Computed values

formula	system	functional	remark	stable charge with the Fermi level at the VBM of amorphous In3GaZn2O8 [e]	stable charge with the Fermi level at the CBM of amorphous In3GaZn2O8 [e]
an O vacancy with added N near the interface of amorphous HfO2 on amorphous In3GaZn2O8	0.0 Å into the amorphous HfO2 from interface 2	HISS	one site in one model; shallow levels aren't counted; includes a wider rearrangement of the stack	4	-1